Computed values

Within HSE06, a zirconium substitutional on hafnium neighboring a sulfur substitutional on oxygen (Zr_Hf–S_O) in monoclinic HfO2 (P2_1/c) (charge +1, spin 1/2, on the O site with 3 Hf at a mean 2.08 Å, about C1 symmetry, nucleus: O with 3 Hf at 2.16 to 2.27 Å and 1 Zr at 2.23 Å, 2.82 Å from the atom with the most spin) (remark: this charge is never the stable one) is found to have an isotropic ¹⁷O hyperfine coupling a of -17.4 MHz, an axial ¹⁷O hyperfine coupling b (A∥ = a + 2b) of -7.64 MHz, a quadrupole coupling eQVzz/h of ¹⁷O of -0.53 MHz, a field-gradient asymmetry η of 0.26, a net spin on the atom (in its Voronoi cell) of 0.050 electrons and a net s spin on the atom (in its PAW sphere) of 0.002 electrons.

La on Al's site next to interstitial Cu in α-Al2O3 (R-3c) (charge 0, spin 1/2, about C1 symmetry, nucleus: O with 3 Al at 1.78 to 1.92 Å and 1 Cu at 1.95 Å, 1.95 Å from the atom with the most spin) was studied in PBEsol on HSE06 geometries (remark: this charge is never the stable one), where its isotropic ¹⁷O hyperfine coupling a equals -160 MHz, its axial ¹⁷O hyperfine coupling b (A∥ = a + 2b) equals -20.9 MHz, its quadrupole coupling eQVzz/h of ¹⁷O equals 1.85 MHz and its net spin on the atom (in its Voronoi cell) equals 0.138 electrons.

A palladium substitutional on zirconium (Pd_Zr) in m-ZrO2 (charge -3, spin 1/2, about C1 symmetry, nucleus: O with 3 Zr at 2.12 to 2.17 Å and 1 Pd at 2.26 Å, 2.26 Å from the atom with the most spin) was studied in HSE06, where its isotropic ¹⁷O hyperfine coupling a equals -53.4 MHz, its axial ¹⁷O hyperfine coupling b (A∥ = a + 2b) equals -11.9 MHz, its net spin on the atom (in its Voronoi cell) equals 0.070 electrons, its net s spin on the atom (in its PAW sphere) equals 0.006 electrons and its net p spin on the atom (in its PAW sphere) equals 0.056 electrons.